Simulation summary

| Compound | Symmetry | System | Theory | Remark | Result |
|---|---|---|---|---|---|
| Zr₄AlC₂Sb | P6̄m2 | - | HSE06 | - | mean atomic volume 17.5 Å³/atom |
| ordered KSi₀.₅Ge₀.₅H₃ | Pm | - | PBEsol | - | v_t (polycrystal) 2.106 km s⁻¹; Debye temperature Θ_D from the average sound velocity 277.9 K |
| Sc6B2InSn | Fm-3m | - | PET-OMAD-S (machine-learned potential) | - | ΔE_f -0.54 eV per atom |
| Pt₄AgTiCu₄ | Pmmm | - | TM | - | DOS near E_F (about ±0.2 eV) 0.507 states/eV per atom |
| BaPdH₂ | R3̄m | - | BEEF-vdW | - | lowest zone-centre optic mode frequency (negative when imaginary) 61.92 cm-1 |
| VFe₃ | Pm3̄m | -0.5% strain applied along the [111] axis | HSE06 | doubtful | computed band gap E_g 0.00 eV |
| PdSe₂I₆ | P1̄ | at p = 4 GPa | LDA | - | mean atomic volume 28.6 Å³/atom |
| ordered Sn₀.₃₇₅Si₀.₁₂₅Ge₀.₅ | Amm2 | - | optB88-vdW | - | mean atomic volume 28.6 Å³/atom |
| Y₅ScSe₃S₃ | Cm | - | r²SCAN+rVV10 | - | ΔE_f -2.19 eV per atom |
| VPbO2 | R-3m | - | SevenNet-l3i5 (machine-learned potential) | without LO-TO splitting | top zone-centre optical mode 475 cm-1 |
| ordered InSb₀.₇₅P₀.₂₅ | Cm | - | SevenNet-l3i5 (machine-learned potential) | - | mean atomic volume 33.9 Å³/atom |
| SbTeCl | C2/m | - | GW (G₀W₀@r²SCAN) | - | computed band gap E_g 0.96 eV |